Simulation summary

pristine Cu(100), ordered monolayer of the alcohol C4H10O (R-OH → RO* + ½ H2, R = butyl), grafting density 4.51 molecules/nm², 2 per simulation cell; rev-vdW-DF2; number of gauche defects in the tails 0 per cell; number of adsorbate–surface bonds averaged over the molecules 3 per molecule; average adsorbate–substrate bond length d(O–Cu) 2.11 Å
rutile TiO2, clean (110) surface, ordered monolayer of the alcohol C8H18O (R-OH → RO* + H*, R = octyl, H* on a surface anion), grafting density 3.49 molecules/nm², 2 per simulation cell; rev-vdW-DF2 (remark: sensitive to the slab's thickness; protons moved, so the layer isn't quite the equation's product); number of gauche defects in the tails 0 per cell; number of adsorbate–surface bonds averaged over the molecules 1 per molecule; average adsorbate–substrate bond length d(O–Ti) 2.06 Å
clean wz-ZnO(10-10) surface, ordered monolayer of the thiol C11H24OS (R-SH → RS* + H*, R = 11-hydroxyundecyl, H* on a surface anion), grafting density 4.47 molecules/nm², 3 per simulation cell; rev-vdW-DF2; number of gauche defects in the tails 0 per cell; number of adsorbate–surface bonds averaged over the molecules 1.33 per molecule; average adsorbate–substrate bond length d(S–Zn) 2.33 Å
bare tetragonal SrTiO3(001), TiO2-ended, ordered monolayer of the amine C12H27N (R-NH2 → RNH2*, R = dodecyl), grafting density 4.95 molecules/nm², 3 per simulation cell; rev-vdW-DF2; number of gauche defects in the tails 0 per cell; number of adsorbate–surface bonds averaged over the molecules 1 per molecule; average adsorbate–substrate bond length d(N–Ti) 2.28 Å
pristine Pt(111), ordered monolayer of the amine C8H19N (R-NH2 → RNH2*, R = octyl), grafting density 3.75 molecules/nm², 1 per simulation cell; rev-vdW-DF2; number of gauche defects in the tails 0 per cell; number of adsorbate–surface bonds averaged over the molecules 1 per molecule; N(molecule)–Pt(surface) bond length 2.15 Å
bare rutile SnO2(110), ordered monolayer of the alcohol C8H18O (R-OH → RO* + H*, R = octyl, H* on a surface anion), 2.33 molecules per nm², 1 per cell; rev-vdW-DF2 (remark: sensitive to the slab's thickness); number of gauche defects in the tails 0 per cell; number of adsorbate–surface bonds averaged over the molecules 1 per molecule; O(molecule)–Sn(surface) bond length 2.05 Å
clean (-111) surface of monoclinic ZrO2, ordered monolayer of the amine C10H6F17N (R-NH2 → RNH2*, R = 1H,1H,2H,2H-perfluorodecyl), grafting density 3.38 molecules/nm², 3 per simulation cell; rev-vdW-DF2; number of gauche defects in the tails 0 per cell; number of adsorbate–surface bonds averaged over the molecules 1 per molecule; average adsorbate–substrate bond length d(N–Zr) 2.45 Å
bare Ni(111), ordered monolayer of the thiol C11H24S (R-SH → RS* + ½ H2, R = undecyl), 3.85 molecules per nm², 1 per cell; rev-vdW-DF2; number of gauche defects in the tails 0 per cell; number of adsorbate–surface bonds averaged over the molecules 3 per molecule; average adsorbate–substrate bond length d(S–Ni) 2.18 Å